At the r²SCAN level, VW2B2 (No. 127) shows a resistivity from phonons at 300 K (in the basal plane) of 15.20 μΩ cm, a resistivity from phonons at 300 K (along c) of 36.59 μΩ cm, an electron-phonon coupling constant λ of 0.419 and an electrons' mean free path at 300 K of 6.580 nm.